Computed values

HSE predicts that the (112̄0) surface of magnesium yttrium nickel silicide MgYNi₂Si₂ in P3̄m1, no. 164 (8.1 Å slab) (remark: doubtful: it includes the strain energy of another functional's geometry) has a surface formation energy of 1.53 J/m^2.
r²SCAN predicts that the (010) surface of beryllium zinc selenide BeZnSe₂ in Pmc2₁, no. 26 (6.6 Å slab) has a surface formation energy of 0.45 J/m^2.
MACE-MPA-0 (machine-learned potential) predicts that the (112̄0) surface of NaGeBiTe₃ in P3m1, no. 156 (10.8 Å slab) has a surface formation energy of 0.31 J/m^2.
TM gives the (110) surface of Mo-Rh-Zn compound MoRh₂Zn in P4/mmm, no. 123 (3.9 Å slab) (remark: doubtful: it includes the strain energy of another functional's geometry) a surface formation energy of 2.82 J/m^2.